First-principles data

According to AM05, TiNi₇ [P6̄m2, hexagonal] has a magnetization M of 0.13 Bohr magnetons per atom.
According to DFT (PBEsol), BaMnOsO6 [P312] (-1.5% biaxial strain in the (0001) plane) has a magnetization M of 0.33 Bohr magnetons per atom.
At the MGGAC level, CrB2 [Cmmm] (spins up-down-up-down) shows a magnetization M of 0.00 Bohr magnetons per atom.
According to r2SCAN meta-GGA, CrZn₃ [I4/mmm, tetragonal] (spins ferromagnetic) has a magnetization M of 0.85 Bohr magnetons per atom.
According to AM05+U+SOC, neptunium(III) chloride (NpCl₃) [P6₃/m, hexagonal] (+1% uniaxial strain along [0001]) has a magnetization M of 0.91 Bohr magnetons per atom.
According to r2SCAN meta-GGA, TaTi₃Co₁₂ [Immm, orthorhombic] (at 4.5 GPa) (remark: doubtful) has a magnetization M of 0.88 Bohr magnetons per atom.
At the r2SCAN meta-GGA level, Al₂IrCrO₈ [Cmmm, orthorhombic] (on the lattice of Sc2IrCrO8) shows a magnetization M of 0.25 Bohr magnetons per atom.
According to AM05, Cr₂Pd₃Pt₅ [Pm, monoclinic] (spins alternating (001) planes) has a magnetization M of 0.01 Bohr magnetons per atom.
According to AM05, Sc₄CoCu₃ [P4/mmm, tetragonal] has a magnetization M of 0.02 Bohr magnetons per atom.
At the DFT (PBEsol) level, Sr₂CoBiO₆ [I4/m, tetragonal] shows a magnetization M of 0.14 Bohr magnetons per atom.
According to BLYP, FeCo₂Rh [Pnma, orthorhombic] has a magnetization M of 1.46 Bohr magnetons per atom.
According to DFT (PBEsol), CaNi₄O₈ [R3̄m, rhombohedral] has a magnetization M of 0.14 Bohr magnetons per atom.